DFT results

NbTaS2Se2 (P3m1, No. 156) by vdW-DF2 => density of states N(E) averaged over approximately E_F ± 0.2 eV 0.880 states/eV per atom
TiWO4 (I-4m2, No. 119), biaxially strained by +2% in the (001) plane by PBE => density of states N(E) averaged over approximately E_F ± 0.2 eV 0.412 states/eV per atom, strain energy E_s 17.02 meV per atom, mean in-plane stress σ_∥ (positive = tensile) 11.44 GPa